Simulation summary

| Crystal | Space group | Case | Functional | Remark | Result | measured |
|---|---|---|---|---|---|---|
| orthorhombic Zr4CN3 | Cmmm, orthorhombic | uniaxially strained by -2% along [001] | DFT-PBE | - | lattice constant a 6.590 Å; lattice constant b 9.276 Å; lattice constant c 3.207 Å; density 7.097 g/cm³; mean distance to the nearest neighbour 2.296 Å; shortest distance from Zr to its first shell of neighbours 2.288 Å | - |
| Hf2ZrSe6 | P-3m1 | -0.8% biaxial strain in the (0001) plane | HSE06@PBE | - | computed smallest direct gap 2.022 eV | - |
| tetragonal Pd3Ca2Ba2CdO8 | P4/mmm, tetragonal | - | MACE-MPA-0 (machine-learned potential) | - | energy of formation -1.7 eV/atom | - |
| ordered Hf0.5Ti0.5SeTe | - | sheet, uniaxial strain of +2.4% in the sheet plane, transverse to the shortest primitive vector | PET-OMat-S (machine-learned potential) | - | energy relative to the unstrained cell 3.426 meV/atom; uniaxial stress, positive in tension 1.119 N/m | - |
| tetragonal AlAgCo | I4mm, tetragonal | uniaxially strained by +1.6% along [001] | rev-vdW-DF2 | - | computed band gap 0.0 eV | - |
| trigonal Al2Ni | P-3m1, trigonal | uniaxially strained by -2.4% along [0001] | rev-vdW-DF2 | - | lowest optical phonon at the zone centre (negative if imaginary) 177.9 cm⁻¹ | - |
| α-NaS | P-62m, hexagonal | - | DFT-PBEsol | - | lattice constant a 7.589 Å; lattice constant c 5.268 Å; density 2.087 g/cm³; mean distance to the nearest neighbour 2.501 Å; shortest distance from Na to another atom 2.829 Å | a = 7.629, c = 5.394 Å (α, Na2O2 type, X-ray diffraction), density 2.01 g/cm³ (α, Na2O2 type) |
| orthorhombic MnSiN2 | Pna21, orthorhombic | +2.4% (001) biaxial strain | SevenNet-0 (machine-learned potential) | - | energy relative to the unstrained cell 12.41 meV/atom; mean in-plane stress, positive in tension 7.275 GPa | - |
| trigonal ordered In0.5Sc0.5N | P3m1, trigonal | - | revPBE | - | energy of formation -0.8 eV/atom | - |
| trigonal Zn5CdS3Se3 | P3m1, trigonal | - | DFT-PBE | - | lattice constant a 4.002 Å; lattice constant c 19.68 Å; density 4.698 g/cm³; mean distance to the nearest neighbour 2.419 Å | - |
| ZnCdO2 | P4/mmm | +2.4% biaxial strain in the (100) plane | DFT (r2SCAN) | - | lowest optical phonon at the zone centre (negative if imaginary) -155.2 cm⁻¹ | - |
| trigonal Sr2GeMnO6 | P-3m1, trigonal | 1.5 GPa | DFT-PBEsol | not the ground state; doubtful | hole mass (harmonic mean over directions) 2.709 m_e | - |
| Ti2SiGe | P2/m | -2.4% uniaxial strain along [100] | PET-OMat-S (machine-learned potential) | - | volume 15 Å³/atom | - |
| rhombohedral ordered In0.5Ga0.5P0.75As0.25 | R3m, rhombohedral | uniaxially strained by +2% along [0001] | GFN1-xTB (tight binding) | - | volume 25 Å³/atom | - |
| GaFeO2Br2 | - | sheet | DFT-PBEsol | doubtful | ionization energy 6.3 eV | - |
| MoSeTe | - | sheet | DFT-PBEsol | - | computed band gap 0.2 eV | - |
| monoclinic Al2Ga3InN6 | Cm, monoclinic | uniaxially strained by -1% along [010] | rSCAN | - | mean electron mass 0.22 m_e | - |
| Nb2V2CN3 | Imm2 | -3% uniaxial strain along [001] | DFT (r2SCAN) | - | density of states within about 0.2 eV of the Fermi level 0.473 states/eV per atom; energy relative to the unstrained cell 13.00 meV/atom; uniaxial stress, positive in tension -14.04 GPa | - |
| SnPbSSe | - | sheet, +1.5% biaxial strain in its plane | DFT (LDA) | - | computed band gap 0.9 eV | - |
| tetragonal MoTiAu2O6 | P4/mmm, tetragonal | - | DFT-PBE | - | density 8.685 g/cm³; mean distance to the nearest neighbour 2.068 Å; lattice constant a 3.917 Å; lattice constant c 7.898 Å; mean distance from the Au site to its 12 nearest neighbours 2.788 Å | - |
| cubic MgPd | Pm-3m, cubic | at the lattice parameters of PdAl | DFT-PBEsol | - | density of states within about 0.2 eV of the Fermi level 0.432 states/eV per atom; mean Fermi velocity 7.765 10⁵ m/s | - |
| Sn2SSe | R-3m | - | vdW-DF-cx | - | volume 26 Å³/atom | - |
| ZnCl2 | - | sheet, -2% in-plane biaxial strain | r2SCAN+D3(BJ) | - | electron affinity 2.7 eV | - |
| orthorhombic Cd7S2Se5 | Immm, orthorhombic | Immm chemical order, 43% hetero-pairs | DFT-PBE | - | density 6.467 g/cm³; mean distance to the nearest neighbour 2.808 Å; lattice constant a 4.005 Å; lattice constant b 5.681 Å; lattice constant c 28.12 Å | - |